Computed values

HSE06 on r2SCAN geometries gives a Zn atom (neighbours O at 1.93, 1.98, 2.06 and 2.13 Å; nearest metal Zn at 2.80 Å; 3.3 Å from the defect) at interstitial H (charge +1; as a hydroxyl; nearest metals In at 2.5 Å, Zn at 2.6 Å, Zn at 2.8 Å, Ga at 2.9 Å and Zn at 3.2 Å) in underdense amorphous InGaZnO4 of density 5.53 g/cm³ (remark: such values missed their lab check; a learned potential made the glass) a quadrupole coupling C_Q of ⁶⁷Zn of 33.9 MHz and a field-gradient asymmetry η of 0.57.